crystal  symmetry  system  method  remark  result
NH2O⁻ attack on the Si–H bond of SiH-H at an edge site of a 10-atom Si cage cluster terminated with H as on Si(100), in aqueous solution  -  3 additional explicit water molecules, 1 M etchant, associative mechanism  ωB97M-V/SMD//B3LYP-D4  this method missed its lab check; the change with temperature is unreliable  Δ‡G at 80 °C (greatest increase from the reactants or any preceding local minimum) 76.2 kJ/mol; log10 of the reaction rate per bond in 1/s from the Eyring equation at 80 °C with 1 M etchant 1.6
thermal ALD of Ti5Si3 on Si/Ti-terminated Ti5Si3(0001) from Ti(N(CH3)2)4, then SiH3CH3  -  doses: 10 Pa for 2 s then 100 Pa for 10 s, with 5 s purges  a mean-field microkinetic model on rev-vdW-DF2 (worse than guessing on published processes)  this model missed its lab check; the model has no sink for the precursor's carbon, so any that stays limits growth; saturation is unsure, as dense layers rebuild the surface; no growth of Ti5Si3; that may be false, as this functional puts deposition too far uphill  net Si growth per cycle at 200 °C 0.035 atoms/nm²; net Ti growth per cycle at 200 °C 0.00 atoms/nm²
amorphous multicomponent oxide with In, Ga and Zn cations in a mole ratio of 3:2:1  -  O atom (bonded to 1 In, 2 Ga and 1 Zn; 3.80 Å from the defect) at interstitial H (charge +1; as a hydroxyl; nearest metals Ga at 2.2 Å, Ga at 2.4 Å, Zn at 2.5 Å, In at 3.0 Å and In at 3.0 Å)  r2SCAN meta-GGA  not checked against measurements; a learned potential made the glass; without the cell's charged background, about 0.2 eV higher per unit of positive charge; with the core hole its sign may differ  initial-state O 1s binding energy relative to the average for oxygen in the defect-free film 0.43 eV; initial-state chemical shift of the O 1s XPS binding energy from the same atom's defect-free value 0.03 eV
diamond-cubic Ge  Fd-3m  S on Ge's site next to Sn on Ge's site, at the measured lattice, charge +2  r2SCAN meta-GGA  such values missed their lab check; one k-point can split like atoms by about 0.3 eV  ΔEB(Ge 2p) relative to the perfect crystal (initial state, mean of 2 atoms 3.1 Å from the defect centre) 1.19 eV; initial-state Ge 2p core-level binding energy shift relative to the pristine crystal, averaged over 2 atoms at 3.2 Å from the defect center (lower value of 2 inequivalent site types at that distance) 0.34 eV; Ge 2p BE shift vs. defect-free bulk in the initial-state approximation (single atom 3.2 Å from the defect centre, higher-valued of 2 environments at this distance) 1.21 eV; Ge 2p XPS binding energy shift from the pristine host (initial-state approximation, one atom 3.3 Å away from the defect center) 0.35 eV; ΔEB(Ge 2p) relative to the perfect crystal (initial state, mean of 5 atoms 4.2 Å from the defect centre) 0.48 eV; Ge 2p XPS binding energy shift from the pristine host (initial-state approximation, one atom 5.0 Å away from the defect center) 0.44 eV
amorphous In-Ga-Zn oxide (In:Ga:Zn = 1:4:1)  -  O atom (of a hydroxyl; neighbours Ga at 1.87 Å (which has 4 O), In at 2.25 Å (6 O); H at 0.971 Å; 0.97 Å from the defect) at interstitial H (charge +1; as a hydroxyl; nearest metals Ga at 2.3 Å, In at 2.8 Å, Ga at 3.0 Å, Zn at 3.1 Å and Ga at 3.2 Å)  r2SCAN with half a core hole  such values missed their lab check; a learned potential made the glass; includes a lasting rearrangement of the glass  O K-edge absorption onset shift relative to the same atom without the defect 2.40 eV; O K-edge absorption centroid shift relative to the same atom without the defect 0.83 eV
Mo (molybdenum)  Im-3m  complex of two manganese atoms replacing two molybdenum atoms, 108-site supercell, 2.78 Å apart, on lattice sites 2.73 Å apart, sharing no host neighbours, parallel moments  r2SCAN meta-GGA  the functionals find different magnetic states; this functional magnetizes the host in some of these cells, perhaps spuriously  Mn site moment, m(Mn) 3.42 μ_B
4H-carborundum  P63mc  Si-site vanadium paired with Si on the C site, 4H polytype, charge 0, spin 1/2, on the quasi-cubic site of C and the quasi-cubic site of Si, about C1 symmetry, nucleus: Si with 4 C at 1.86 to 1.94 Å, 2.68 Å from the atom with the most spin  HSE06 hybrid DFT  the isotropic part lacks core polarization  isotropic hyperfine interaction with the ²⁹Si nucleus -24.7 MHz; anisotropic HF interaction constant b for ²⁹Si (defined by A∥ = a + 2b) -0.93 MHz
reaction Al(CH3CH(CH2)CH3)2(hfac)* → Al(CH3CH(CH2)CH3)2* + hfac* on Al/Cu-terminated η2-CuAl(001) (axes b < c < a)  -  hfac: hexafluoroacetylacetonate  harmonic transition-state theory on r2SCAN+rVV10//rev-vdW-DF2  the same calculation in rev-vdW-DF2 missed its lab check on barriers; only an estimate, as no saddle converged  200 °C forward rate constant, log10(k/s⁻¹) 0.3; 300 °C forward rate constant, log10(k/s⁻¹) 2.6; 400 °C forward rate constant, log10(k/s⁻¹) 4.3; log10 of the reverse rate constant in s⁻¹ at 300 °C, per site at unit coverages 8.9; base-10 logarithm of the reactive sticking coefficient at 300 °C 0.0